When Hf2W2AlC3 (P63/mmc) is calculated with r2SCAN, the volumetric mass density is 12.78 g/cm3, the signed distance to the hull of all other phases (positive above) is 77 meV atom⁻¹, the cohesive energy per atom is 7.43 eV/atom and the electronic density of states at the Fermi level N(EF) is 0.33 per eV per atom.
We ran r2SCAN on the (310) surface plane of As1 Au1 K2 (Cmcm) and found that its specific surface energy is 0.48 J/m2.
We ran r2SCAN+rVV10 on the (150) surface plane of Ba1 Hg1 Se2 (Cmc2₁) and found that its specific surface energy is 0.48 J/m2.
When F1 K1 O3 Te1 (P2₁/c) is calculated with r2SCAN+rVV10, the EST(h⁺) is 1.23 eV and the hole polaron level above the VBM is 2.68 eV.
We ran r2SCAN on Gd1 O4 Pa1 (P4/mmm) and found that its signed distance to the hull of all other phases (positive above) is 8 meV atom⁻¹.
We ran r2SCAN on the neutral nitrogen vacancy (VN) in Mn1 N8 U4 (P-1) and found that its change in total supercell magnetisation on introducing a vacancy is 3 μ_B.
We ran DD-r2SCANH with spin-orbit coupling on Mg1 Sr1 Te2 (R-3m) and found that its theoretical bandgap energy is 2.73 eV.
We ran r2SCAN on La7 N14 Y1 Zr6 (R-3) and found that its volume is 14.9 Å3/atom.